{"compound": "Pd₄MnZr₃", "space_group": "P4/mmm", "method": "DFT (PBEsol)", "DOS within ~0.2 eV of EF [states/eV per atom]": 0.719}